{"formula": "B12C2Ga", "sg": "R-3m, no. 166", "xc": "PBE+D3", "calculated Eg [eV]": 0.00}